Calculations on RbKCdCl4 (space group I4mm) with r2SCAN+rVV10 shifted to the HSE06 gap yield a n∞ of 1.66, an ion-clamped dielectric constant of 2.74, a n at 589 nm of 1.68, a static electronic birefringence of 0.003, a refractive-index anisotropy at 589 nm of 0.003 and a V-number of 39.
Calculations on orthorhombic Br3PbRb (space group Pnma) with r2SCAN+rVV10 yield an energy spacing of the two uppermost valence bands of 0.00 eV.
Calculations on Na3Mn(CO3)(PO4) (space group P21/m) with r2SCAN+U yield a maximum spin moment within an atomic sphere of 4.20 μB.
Calculations on cubic InNSm3 (space group Pm-3m) with r2SCAN yield a C11 of 178 GPa, a C12 of 40.7 GPa and a C44 of 58.2 GPa.
Calculations on DyRu2Zn20 (space group Fd-3m) with r2SCAN yield a K0 of 107 GPa.
With r2SCAN, we obtain for WNi2Rh2 (space group C2/m) a reflectivity for light of wavelength 450 nm of 64 %, a reflectivity for light of wavelength 550 nm of 62 %, a reflectivity for light of wavelength 633 nm of 63 % and a reflectivity for light of wavelength 650 nm of 63 %.
Calculations on Y2Ru2Al (space group C2/c) with r2SCAN yield a DOS at EF of 0.66 per eV per atom.
Calculations on orthorhombic Fe2Se (space group Cmcm) with r2SCAN+rVV10 yield a N_3d(EF) of Fe in states/(eV·Fe atom) of 0.49 and a N_4p(EF) of Se in states/(eV·Se atom) of 0.32.
With r2SCAN, we obtain for orthorhombic FePt6Zn5 (space group Immm) a C44 of 91.7 GPa, a C55 of 108 GPa and a C66 of 86.4 GPa.
Calculations on orthorhombic Bi2O8SbY (space group Cmmm) with r2SCAN yield an yttrium 4d occupation number per atom of 1.1, an occupied Y 4d band centre relative to EF of -3.82 eV, a bismuth 6s occupation number per atom of 1.5, an occupied Bi 6s band centre relative to EF of -9.05 eV, a bismuth 6p occupation number per atom of 1.2 and an occupied Bi 6p band centre relative to EF of -5.11 eV.
With r2SCAN, we obtain for kyawthuite (BiSbO4) (space group C2/c) an antimony 5p occupation number per atom of 1.1, an antimony 5p band centre (filled states only, valence band top at zero) of -4.58 eV, an oxygen 2p occupation number per atom of 5.0 and an oxygen 2p band centre (filled states only, valence band top at zero) of -2.30 eV.
Calculations on tetragonal Ag5La4Sc (space group P4/mmm) with r2SCAN yield an E_f of -0.24 eV/atom.
Calculations on tetragonal AgBi3Pd4Sr2 (space group P-4m2) with r2SCAN+rVV10 yield a spectral width of the hyperbolic regime of 0.00 eV and a mean imaginary part of the interband dielectric function from 800 to 2500 nm of 26.
Calculations on hexagonal Co3Ge (space group P63/mmc) with r2SCAN yield a ΘCW of 896 K.
Calculations on GdDyCCl2 (space group P3m1) with r2SCAN+rVV10 yield a conduction-band density-of-states effective mass of 0.86 m_e, an electron effective density of states (Nc) at 300 K of 2e+19 cm^-3, a spacing of the two lowest conduction bands in the spin channel of the CBM of 3.46 eV, a separation between Ec↑ and Ec↓ of 0.36 eV, a hole effective mass mp* of 1.4 m_e and a density of states effective mass of holes of 6.0 m_e.
With r2SCAN+rVV10, we obtain for C11H17N5S2 (space group P-1) a carbon 2p occupation number per atom of 2.9, a carbon 2p band centre (filled states only, valence band top at zero) of -4.99 eV, a hydrogen 1s occupation number per atom of 0.7, a hydrogen 1s band centre (filled states only, valence band top at zero) of -5.23 eV, a nitrogen 2p occupation number per atom of 3.3 and a nitrogen 2p band centre (filled states only, valence band top at zero) of -4.19 eV.